First-principles data

Task: estimate the DFT-PBEsol result for the (001) surface of IrSrSi4 (space group Pmma, #51).
Answer: surface energy 0.82 J/m2

Q: What does DFT (r2SCAN) give for the (0001) surface of Sn2Co2ScLi (space group P-3m1, #164)?
A: The surface energy is 0.46 J/m2.

Task: estimate the r2SCAN+rVV10 result for the (21-1) surface of ZrAgCsTe2S (space group P21/m, #11).
Answer: surface energy 0.40 J/m2

Task: estimate the DFT (r2SCAN) result for the (101) surface of MnLiSe2 (space group I-42d, #122).
Answer: surface energy 0.38 J/m2

Task: estimate the DFT (r2SCAN) result for the (110) surface of Ga7Ag16TlB8O32 (space group I-4, #82) (remark: perhaps lowered by a distortion).
Answer: surface energy 0.75 J/m2

Q: What does r2SCAN+rVV10 give for the (001) surface of Mg3SeS2 (space group Immm)?
A: The surface energy is 0.59 J/m2.

Task: estimate the DFT (r2SCAN) result for the (112) surface of Ni2HfSi2 (space group I4/mmm, #139) (treated as non-magnetic).
Answer: surface energy 2.08 J/m2

Task: estimate the DFT (r2SCAN) result for the (130) surface of BiMg2VO6 (space group Cmcm) (remark: may be polar).
Answer: surface energy 1.52 J/m2

Task: estimate the r2SCAN+rVV10 result for the (0001) surface of CsHfReN4 (space group R-3m).
Answer: surface energy 0.20 J/m2

Q: What does DFT (r2SCAN) give for the (111) surface of Co3ReGe5Te3 (space group Pc, #7) (treated as non-magnetic) (remark: may be polar)?
A: The surface energy is 0.92 J/m2.

Task: estimate the DFT (r2SCAN) result for the (213) surface of Be2BPN4 (space group I-4).
Answer: surface energy 2.97 J/m2

Task: estimate the DFT (r2SCAN) result for the (100) surface of Be7Co4Ta3Si (space group Fm-3m, #225).
Answer: surface energy 2.71 J/m2